DFT results

bare Ru(0001), Cl atom (bonded to Si) of intact adsorbed Si(nPr)Cl3, coverage 0.99 per nm² by r2SCAN ΔSCF on r2SCAN+rVV10 geometries (remark: not checked against measurements; at best metastable, as a reacted form is lower) -> initial-state part of the Cl 2p3/2 shift (relative to Cl bonded to Si in gaseous Si(nPr)Cl3, after adding the adsorbate-free surface's work function) 1.32 eV
(2×1)-reconstructed Si(100) surface with each dimer atom capped by one H, Cl atom (in Cl3Hf; bonded to Hf; one of 3 alike) of the adsorbed product of the step Si-H* + HfCl4 → Si-HfCl3* + HCl, θ = 0.85 nm⁻² by r2SCAN ΔSCF on r2SCAN+rVV10 geometries (remark: not checked against measurements; the product may have lower forms) -> initial-state part of the Cl 2p3/2 shift (relative to Cl bonded to Hf in gaseous HfCl4) -0.15 eV